First-principles data

r2SCAN+D3(BJ) run on Ga2Te2ClBr (space group P-1, no. 2), P-1 ordered phase, 50% dissimilar pairs finished: calculated bandgap energy = 1.46 eV